First-principles data

Sr2ZnMoO6 in P21/c | DFT-r2SCAN | electron density of states mass: 3.6 m_e | effective density of conduction states at 300 K: 1.7e+20 per cm³ | distance to the next conduction band: 0.00 eV | hole mass: 1.1 m_e | hole density of states mass: 4.0 m_e | effective density of valence states at 300 K: 2e+20 per cm³
Lu3ScO6 (lutetium scandium oxide) in R-3 | DFT-r2SCAN | electron density of states mass: 0.49 m_e | effective density of conduction states at 300 K: 8.6e+18 per cm³ | distance to the next conduction band: 0.47 eV | hole mass: 6.1 m_e | hole density of states mass: 9.9 m_e | effective density of valence states at 300 K: 7.9e+20 per cm³